First-principles data

Q: What does r2SCAN give for the calcium gold aluminum silicide CaAu2Al4Si [P4/nmm]?
A: The Bader volume averaged over Ca sites is 13.9 Å³, the Bader volume averaged over Au sites is 36.6 Å³, the Bader volume averaged over Al sites is 8.4 Å³ and the Bader volume averaged over Si sites is 29.7 Å³.